First-principles data

With CHGNet 0.3.0 (machine-learned potential), we obtain for Cu2GeS3 (space group Imm2) (-1.2% uniaxial strain along [001]) a mean atomic volume of 18.8 Å³ per atom.
With PET-OMat-S (machine-learned potential), we obtain for the zirconium cobalt germanide Zr₃Co₄Ge₄ (space group Immm) (biaxial ε∥ = -1.6%, (001) plane) a mean atomic volume of 14.7 Å³ per atom.
With LDA, we obtain for the calcium tin sulfide CaSnS₂ (space group P4/mmm) a mean atomic volume of 22.6 Å³ per atom.
With optB88-vdW, we obtain for MgPb₂SSe₂ (space group P3̄m1) a mean atomic volume of 26.3 Å³ per atom.